Simulation summary

| Compound | Symmetry | Method | Result |
|---|---|---|---|
| PbMn2I6 | C2/m | r2SCAN+U+rVV10 | effective hole mass along a direction tilted 2° from the c axis 0.60 m0; hole effective mass along b 1.3 m0; hole effective mass at 2° from the normal to the bc plane 7.6 m0 |
| yttrium tantalum nitride Y3TaN4 | Cmmm, No. 65 | DFT-r2SCAN | optical dielectric constant (real part, 633 nm) -3.7; imaginary part of the dielectric constant at a wavelength of 633 nm 2.0 |
| Sc-Mg-Rh compound Sc3Mg2Rh | Cmmm, No. 65 | DFT-r2SCAN | heat of formation -0.38 eV atom⁻¹ |
| iridium niobium sulfide IrNb9S20 | P-1, No. 2 | DFT-HSE06 | calculated fundamental gap including spin–orbit effects 0.00 eV |